Compound, System, Method, Remark, ⁶⁷Zn quadrupolar coupling constant C_Q [MHz], Quadrupolar asymmetry parameter η_Q
amorphous InGaZnO₄ with a low mass density of 5.24 g cm⁻³, "Zn atom (neighbours O at 1.93, 2.03 and 2.05 Å; H at 1.69 Å; nearest metal Zn at 3.06 Å; 1.69 Å from the defect) at interstitial H (charge -1; as H on metal; nearest metals Zn at 1.7 Å, Zn at 1.8 Å, In at 3.1 Å, In at 3.4 Å and Zn at 3.7 Å)", r2SCAN, such values missed their lab check; a learned potential made the glass; the structure isn't a minimum in HSE06; usually not the lowest form at this charge; includes a lasting rearrangement of the glass, -19.2, 0.59